DFT results

LaPd₂Ga (space group R-3m, #166); LDA+SOC; DOS within ~0.2 eV of EF 0.572 states/eV per atom; average Fermi velocity 5.196 10⁵ m/s
SrCaLa₂Rh (space group P4/mmm, #123); vdW-DF-cx; DOS within ~0.2 eV of EF 0.998 states/eV per atom
SrNi2B2N (space group I4/mmm); GGA-PBEsol; DOS within ~0.2 eV of EF 0.521 states/eV per atom; modulus of rigidity (Hill average) 68.04 GPa; modulus of elasticity (Hill average) 179.1 GPa; C11 227.9 GPa; C12 138.6 GPa; C13 134.6 GPa
BaMg2AgSi (space group I4mm); HSE06 hybrid DFT; DOS within ~0.2 eV of EF 0.375 states/eV per atom
In₂GaAs₂Sb (space group P3m1, #156), uniaxial strain ε = +0.8% along [0001]; DFT-LDA; DOS within ~0.2 eV of EF 0.069 states/eV per atom
SrAl (space group I4/mmm, #139), in the BaAl lattice; r2SCAN+rVV10; DOS within ~0.2 eV of EF 0.625 states/eV per atom
MgZr3As (space group Pm-3m); WC; DOS within ~0.2 eV of EF 0.745 states/eV per atom
Sc4PtIr3 (space group I4/mmm); r2SCAN+rVV10; DOS within ~0.2 eV of EF 0.333 states/eV per atom
YRhC2 (space group Amm2), +2% uniaxial strain along [010], other dimensions held; r2SCAN+D3(BJ)-ATM+SOC; DOS within ~0.2 eV of EF 0.177 states/eV per atom; elastic strain energy 5.821 meV atom⁻¹; axial stress under uniaxial loading (tensile positive) 6.918 GPa
Zr3S3Se2Te (space group Cm), -1.5% biaxial strain in the (001) plane; r2SCAN+D3(BJ)-ATM; DOS within ~0.2 eV of EF 0.083 states/eV per atom; elastic strain energy 5.239 meV atom⁻¹; mean in-plane stress σ∥ (positive = tensile) -2.081 GPa
Ta₃In (space group P4/mmm, #123), [001] axis strained by +2.4%, remaining dimensions unchanged; SCAN; DOS within ~0.2 eV of EF 0.536 states/eV per atom; average Fermi velocity 3.818 10⁵ m/s
Mo2H (space group C2/m), on the lattice of V2H; r2SCAN meta-GGA; DOS within ~0.2 eV of EF 0.662 states/eV per atom; average Fermi velocity 5.474 10⁵ m/s; ħω_p (directional average) 8.258 eV; product of resistivity and electron mean free path, averaged over directions 4.753 10⁻¹⁶ Ω m²
1T-tantalum diselenide, [11-20] axis strained by +1.6%, remaining dimensions unchanged; rVV10; DOS within ~0.2 eV of EF 0.586 states/eV per atom; average Fermi velocity 4.689 10⁵ m/s; elastic strain energy 2.368 meV atom⁻¹; axial stress under uniaxial loading (tensile positive) 1.923 GPa
TiTaWAl (space group P4mm); DFT-LDA; DOS within ~0.2 eV of EF 0.582 states/eV per atom; average Fermi velocity 2.789 10⁵ m/s
AuCuSb2 (space group Amm2); DFT-LDA; DOS within ~0.2 eV of EF 0.337 states/eV per atom; average Fermi velocity 7.615 10⁵ m/s
InGa₃NSb₃ (space group P3m1, #156); DFT-LDA; DOS within ~0.2 eV of EF 0.248 states/eV per atom
NbAuAl₂ (space group P4/mmm, #123); GGA-PBEsol; DOS within ~0.2 eV of EF 0.349 states/eV per atom; average Fermi velocity 4.827 10⁵ m/s; modulus of rigidity (Hill average) 71.45 GPa; modulus of elasticity (Hill average) 185.9 GPa; C11 232.8 GPa; C12 135.6 GPa
Pt₅InAs (space group P4/mmm, #123); AM05; DOS within ~0.2 eV of EF 0.165 states/eV per atom
Y2Cu2In (space group Immm), on the lattice of Y2Ir2In; optB86b-vdW; DOS within ~0.2 eV of EF 0.802 states/eV per atom
Ca₂ScAg₃ (space group P4/mmm, #123); mBEEF; DOS within ~0.2 eV of EF 0.723 states/eV per atom
Ti2SiC (space group R3m); vdW-DF2; DOS within ~0.2 eV of EF 0.534 states/eV per atom; average Fermi velocity 3.873 10⁵ m/s
CaLaN₄ (space group C2, #5), in the SrLaN₄ lattice; DFT-LDA; DOS within ~0.2 eV of EF 0.517 states/eV per atom
Zr₄TiZn (space group P4/mmm, #123); DFT-LDA; DOS within ~0.2 eV of EF 1.096 states/eV per atom
LaAuGa₆ (space group P4/mmm, #123); r2SCAN meta-GGA; DOS within ~0.2 eV of EF 0.256 states/eV per atom
Pt₃Ag₂Cu (space group P-3m1, #164); LDA+SOC; DOS within ~0.2 eV of EF 0.450 states/eV per atom
YCu₅Te (space group P4/mmm, #123), in the YPd₅Te lattice; DFT-LDA; DOS within ~0.2 eV of EF 0.445 states/eV per atom
TcPd₂PtO₆ (space group Cmmm, #65); OFR2; DOS within ~0.2 eV of EF 0.597 states/eV per atom
LuCu₄In (space group F-43m, #216), (001) plane strained biaxially by +1.2%; OFR2; DOS within ~0.2 eV of EF 0.110 states/eV per atom; elastic strain energy 2.388 meV atom⁻¹; mean in-plane stress σ∥ (positive = tensile) 2.325 GPa
PbGe₂Si₂ (space group Imm2, #44); r2SCAN meta-GGA; DOS within ~0.2 eV of EF 0.039 states/eV per atom
ZrV₂S₂Se₄ (space group C2/m, #12); BEEF-vdW; DOS within ~0.2 eV of EF 0.473 states/eV per atom; DOS spin polarization near EF 73.25 %; largest on-site spin moment 1.106 μB
ScV₅ (space group Cmmm, #65); vdW-DF; DOS within ~0.2 eV of EF 1.682 states/eV per atom
MgTaF₆ (space group Fm-3m, #225); r2SCAN meta-GGA; DOS within ~0.2 eV of EF 1.696 states/eV per atom